r²SCAN predicts that a Zn atom (bonded to 4 O at 1.91 to 2.09 Å) in amorphous InGaZnO4 of low density (5.24 g/cm³) (defect-free, quenched sample 4) (remark: such values missed their lab check; a learned potential made the glass) has a quadrupole coupling C_Q of ⁶⁷Zn of 17.4 MHz and a field-gradient asymmetry η of 0.82.